Calculated properties

At the DFT-r2SCAN level, Ca3PbS4 [I4/mmm, #139] shows a high-frequency dielectric constant ε_∞ (r2SCAN) of 6.55.
According to DFT-r2SCAN, LuHfPO2 [P3m1] has a high-frequency dielectric constant ε_∞ (r2SCAN) of 7.96.
According to DFT-r2SCAN, Br6Cl2K6Mg [Fm-3m, #225] has a high-frequency dielectric constant ε_∞ (r2SCAN) of 2.37.
According to DFT-r2SCAN, ZnGa2ZrN4 [P3m1] has a high-frequency dielectric constant ε_∞ (r2SCAN) of 6.77.
At the DFT-r2SCAN level, LaY2Si6N11 [P4bm] shows a high-frequency dielectric constant ε_∞ (r2SCAN) of 4.91.
According to DFT-r2SCAN, BaCaMgN4W [I-4, #82] has a high-frequency dielectric constant ε_∞ (r2SCAN) of 5.33.
According to DFT-r2SCAN, Cs2RbGaOS2 [P21/c] has a high-frequency dielectric constant ε_∞ (r2SCAN) of 3.36.
According to DFT-r2SCAN, H4PtSr [P4/mmm, #123] has a high-frequency dielectric constant ε_∞ (r2SCAN) of 7.92.
At the DFT-r2SCAN level, Ba4GaO12Sb3 [I4_1/amd, #141] shows a high-frequency dielectric constant ε_∞ (r2SCAN) of 6.32.
At the DFT-r2SCAN level, ThSn6Ru4Te6 [R-3] shows a high-frequency dielectric constant ε_∞ (r2SCAN) of 22.42.
At the DFT-r2SCAN level, AsBa2H2PSr2 [P2_1/m, #11] shows a high-frequency dielectric constant ε_∞ (r2SCAN) of 6.94.
According to DFT-r2SCAN, OSiSr3 [Pnma, #62] has a high-frequency dielectric constant ε_∞ (r2SCAN) of 11.06.